BEEF-vdW gives CSi2Sn (space group Fmm2, #42) (+1.5% biaxial strain in the (010) plane) a volume of 19.5 Å³ per atom.
hybrid DFT (HSE06) predicts that NiAuPb2 (space group P-3m1) (-3.6% biaxial strain in the (10-10) plane) has a density of states within about 0.2 eV of the Fermi level of 0.409 states/eV per atom, a mean Fermi velocity of 9.478 10⁵ m/s and a mean in-plane stress, positive in tension of -3.872 GPa.
DFT (PBEsol) gives Ag3HfS4 (space group P-43m, #215) a Poisson's ratio (Hill average) of 0.334, a longitudinal speed of sound in a polycrystal of 2.906 km/s, a transverse speed of sound in a polycrystal of 1.450 km/s and an elastic Debye temperature of 161.5 K.
DFT (r2SCAN) gives NbTa4W (space group P4/mmm, #123) a resistivity times mean free path, ρλ (along c) of 10.36 10⁻¹⁶ Ω m².
DFT (r2SCAN) gives RuAgCu2 (space group Pmm2) a lattice constant a of 2.553 Å, a lattice constant b of 4.538 Å, a lattice constant c of 4.700 Å, a density of 10.25 g/cm³ and a mean distance to the nearest neighbour of 2.553 Å.
rVV10 predicts that BiCuIn2Sn (space group P3m1, #156) has a density of states within about 0.2 eV of the Fermi level of 0.569 states/eV per atom.
PET-OMAD-S (machine-learned potential) gives BiSTe (space group C2/m, #12) (+1.2% uniaxial strain along [010]) a volume of 30.1 Å³ per atom.
DFT (PBEsol) predicts that AgCu (space group P-6m2, #187) has a density of states within about 0.2 eV of the Fermi level of 0.307 states/eV per atom, a mean Fermi velocity of 11.10 10⁵ m/s, a shear modulus (Hill average) of 41.87 GPa, a Young's modulus (Hill average) of 113.8 GPa, an elastic constant C11 of 190.1 GPa and an elastic constant C12 of 118.6 GPa.
DFT (r2SCAN) gives BaLa2Ru (space group R3m, #160) a formation energy of -0.17 eV per atom.
DFT (r2SCAN) predicts that AlMo4 (space group I4/m, #87) has a calculated band gap of 0.00 eV.
SCAN gives AlSb2Zr (space group Amm2, #38) a density of states within about 0.2 eV of the Fermi level of 0.279 states/eV per atom and a mean Fermi velocity of 6.919 10⁵ m/s.
DFT (PBEsol) predicts that Ru2O3 (diruthenium trioxide) (space group R-3c, #167) has a formation energy of -0.79 eV per atom.
DFT (r2SCAN) gives Cu2GaRh (space group P4/mmm, #123) (+1% uniaxial strain along [110]) a volume of 12.7 Å³ per atom.
DFT (r2SCAN) gives MgO8S2Sr (space group R-3, #148) a volume of 11.7 Å³ per atom.
hybrid DFT (HSE06) gives BGa2P3 (space group Imm2, #44) a formation energy of -0.36 eV per atom.
DFT (r2SCAN) predicts that IrMg3Si2Y3 (space group P-62m, #189) has a calculated band gap of 0.00 eV.